DFT results

formula; symmetry; case; functional; remark; result
rhombohedral Ba4As2HBr; R-3m; -1.5% equibiaxial strain in (0001); SevenNet-0 (machine-learned potential); doubtful: it relaxed to a cell whose proportions differ from the given one's by over 8%; "strain energy 2.051 meV/atom; average in-plane stress (σxx + σyy)/2 (tensile > 0) -0.622 GPa"
orthorhombic BaCaBi2O4I2; Amm2; +1% equibiaxial strain in (001); SevenNet-0 (machine-learned potential); -; "strain energy 1.435 meV/atom; average in-plane stress (σxx + σyy)/2 (tensile > 0) 0.936 GPa"
trigonal In3N2P; P3m1; uniaxial strain ∥ [11-20]: +3%; SevenNet-0 (machine-learned potential); -; "strain energy 4.182 meV/atom; stress along the uniaxial loading direction (positive for tension) 2.358 GPa"
rock-salt strontia; Fm-3m; +0.8% equibiaxial strain in (001); GGA-PBEsol; -; "strain energy 1.226 meV/atom; average in-plane stress (σxx + σyy)/2 (tensile > 0) 1.578 GPa"
monoclinic LaIn2BiTe4; P2/m; (001) biaxial strain, ε∥ = +3.6%, ε⊥ = 0; SevenNet-l3i5 (machine-learned potential); -; "strain energy 15.50 meV/atom; average in-plane stress (σxx + σyy)/2 (tensile > 0) 1.746 GPa"
β-arsenic tritelluride; R-3m; -0.8% equibiaxial strain in (0001); PET-OMAD-S+D3(BJ) (machine-learned potential); -; "strain energy 0.622 meV/atom; average in-plane stress (σxx + σyy)/2 (tensile > 0) -0.490 GPa"
orthorhombic TaW3; Immm; (001) biaxial strain, ε∥ = +2%, ε⊥ = 0; EAM (force field); -; "strain energy 24.44 meV/atom; average in-plane stress (σxx + σyy)/2 (tensile > 0) 11.38 GPa"
rhombohedral Li2TaBiO6; R3; +1.5% equibiaxial strain in (0001); MS1; -; "strain energy 2.901 meV/atom; average in-plane stress (σxx + σyy)/2 (tensile > 0) 3.220 GPa"